Computed values

Compound; Symmetry; Theory; Mean distance between the silicon site and the 13 closest atoms [Å]
IrCoSi2; P21; DFT (PBEsol); 2.629